Calculated properties

wurtzite AlN(0001) sandwiched between short-circuited Ru(0001) electrodes, 12 cation planes thick, hcp Ru strained to fit the film, abrupt single-domain model | RPBE on r2SCAN+rVV10 geometries (remark: the same calculation in r2SCAN+rVV10 missed its lab check; sensitive to the k-mesh; includes any change in the interface's bonding) | change in the electron barrier on polarization switching (pointing away from the electrode minus toward it): -0.19 eV
SrVO3(001)/Pca2_1-Hf0.5Zr0.5O2(001)/SrVO3(001) heterostructure in short circuit with VO2 electrode termination at both interfaces, 8 cation planes thick, ordered alloy, cubic perovskite SrVO3 strained to fit the film, abrupt single-domain model, polarization counted from cubic fluorite | LDA on r2SCAN+rVV10 geometries (remark: the same calculation in r2SCAN+rVV10 missed its lab check; the electrode is strained by up to 6.8%; an electrode reconstructed; sensitive to spin; includes any change in the interface's bonding) | change in the electron barrier on polarization switching (pointing away from the electrode minus toward it): -0.06 eV